Computed values

Within binary-encounter-Bethe (BEB) theory on G0W0 levels//ωB97X-D3(BJ), gaseous Co(SiCl3)(CO)4 (name: tetracarbonyl(trichlorosilyl)cobalt) (remark: not checked against measurements) is found to have a Maxwellian EII rate coefficient at kT_e = 2 eV of 4.5e-16 m³/s, a Maxwellian EII rate coefficient at kT_e = 3 eV of 3.9e-15 m³/s, a Maxwellian EII rate coefficient at kT_e = 5 eV of 2.8e-14 m³/s and a Maxwellian EII rate coefficient at kT_e = 10 eV of 1.6e-13 m³/s.

Within binary-encounter-Bethe (BEB) theory on G0W0 levels//ωB97X-D3(BJ), gaseous SiF3(hmds) (name: (bis(trimethylsilyl)amino)trifluorosilane) (remark: not checked against measurements) is found to have a Maxwellian EII rate coefficient at kT_e = 2 eV of 4.5e-16 m³/s, a Maxwellian EII rate coefficient at kT_e = 3 eV of 4.5e-15 m³/s, a Maxwellian EII rate coefficient at kT_e = 5 eV of 3.4e-14 m³/s and a Maxwellian EII rate coefficient at kT_e = 10 eV of 2e-13 m³/s.

Within binary-encounter-Bethe (BEB) theory on G0W0 levels//ωB97X-D3(BJ), gaseous YCl2 (name: yttrium dichloride) (remark: not checked against measurements) is found to have a Maxwellian EII rate coefficient at kT_e = 2 eV of 1.1e-15 m³/s, a Maxwellian EII rate coefficient at kT_e = 3 eV of 5.5e-15 m³/s, a Maxwellian EII rate coefficient at kT_e = 5 eV of 2.6e-14 m³/s and a Maxwellian EII rate coefficient at kT_e = 10 eV of 1.1e-13 m³/s.

gaseous W(CO)4(PMe3) (name: tetracarbonyl(trimethylphosphine)tungsten) was studied in binary-encounter-Bethe (BEB) theory on Hartree-Fock orbitals with an ωB97M-V threshold (remark: not checked against measurements), where its Maxwellian EII rate coefficient at kT_e = 2 eV equals 1.9e-15 m³/s, its Maxwellian EII rate coefficient at kT_e = 3 eV equals 9.4e-15 m³/s, its Maxwellian EII rate coefficient at kT_e = 5 eV equals 4.4e-14 m³/s and its Maxwellian EII rate coefficient at kT_e = 10 eV equals 2e-13 m³/s.

gaseous Mo(CO)2(PF3) (name: dicarbonyl(trifluorophosphine)molybdenum) was studied in binary-encounter-Bethe (BEB) theory on G0W0 levels//ωB97X-D3(BJ) (remark: not checked against measurements), where its Maxwellian EII rate coefficient at kT_e = 2 eV equals 8.6e-16 m³/s, its Maxwellian EII rate coefficient at kT_e = 3 eV equals 5.1e-15 m³/s, its Maxwellian EII rate coefficient at kT_e = 5 eV equals 2.7e-14 m³/s and its Maxwellian EII rate coefficient at kT_e = 10 eV equals 1.2e-13 m³/s.

Within binary-encounter-Bethe (BEB) theory on G0W0 levels//ωB97X-D3(BJ), gaseous FeH2 (name: iron dihydride) (remark: not checked against measurements) is found to have a Maxwellian EII rate coefficient at kT_e = 2 eV of 2e-16 m³/s, a Maxwellian EII rate coefficient at kT_e = 3 eV of 1.5e-15 m³/s, a Maxwellian EII rate coefficient at kT_e = 5 eV of 8.9e-15 m³/s and a Maxwellian EII rate coefficient at kT_e = 10 eV of 4e-14 m³/s.

Within binary-encounter-Bethe (BEB) theory on G0W0 levels//ωB97X-D3(BJ), gaseous SeH (name: selenium monohydride) (remark: not checked against measurements) is found to have a Maxwellian EII rate coefficient at kT_e = 2 eV of 2.4e-16 m³/s, a Maxwellian EII rate coefficient at kT_e = 3 eV of 1.7e-15 m³/s, a Maxwellian EII rate coefficient at kT_e = 5 eV of 9.8e-15 m³/s and a Maxwellian EII rate coefficient at kT_e = 10 eV of 4.3e-14 m³/s.

gaseous As(NHMe)3 (name: tris(methylamino)arsine) was studied in binary-encounter-Bethe (BEB) theory on G0W0 levels//ωB97X-D3(BJ) (remark: not checked against measurements), where its Maxwellian EII rate coefficient at kT_e = 2 eV equals 8.3e-16 m³/s, its Maxwellian EII rate coefficient at kT_e = 3 eV equals 5.6e-15 m³/s, its Maxwellian EII rate coefficient at kT_e = 5 eV equals 3.2e-14 m³/s and its Maxwellian EII rate coefficient at kT_e = 10 eV equals 1.6e-13 m³/s.

Within binary-encounter-Bethe (BEB) theory on Hartree-Fock orbitals with an ωB97M-V threshold, gaseous Ga(NH2)(NHtBu)2 (name: amidobis(tert-butylamido)gallium) (remark: not checked against measurements) is found to have a Maxwellian EII rate coefficient at kT_e = 2 eV of 6.9e-16 m³/s, a Maxwellian EII rate coefficient at kT_e = 3 eV of 5.3e-15 m³/s, a Maxwellian EII rate coefficient at kT_e = 5 eV of 3.6e-14 m³/s and a Maxwellian EII rate coefficient at kT_e = 10 eV of 2e-13 m³/s.

gaseous Ir(acac)2 (name: bis(acetylacetonato)iridium) was studied in binary-encounter-Bethe (BEB) theory on Hartree-Fock orbitals with an ωB97M-V threshold (remark: not checked against measurements), where its Maxwellian EII rate coefficient at kT_e = 2 eV equals 1.1e-15 m³/s and its Maxwellian EII rate coefficient at kT_e = 3 eV equals 7.2e-15 m³/s.

gaseous SiH(SH) (name: hydrido(sulfanyl)silicon) was studied in binary-encounter-Bethe (BEB) theory on G0W0 levels//ωB97X-D3(BJ) (remark: not checked against measurements), where its Maxwellian EII rate coefficient at kT_e = 2 eV equals 4.2e-16 m³/s, its Maxwellian EII rate coefficient at kT_e = 3 eV equals 3e-15 m³/s, its Maxwellian EII rate coefficient at kT_e = 5 eV equals 1.7e-14 m³/s and its Maxwellian EII rate coefficient at kT_e = 10 eV equals 7.5e-14 m³/s.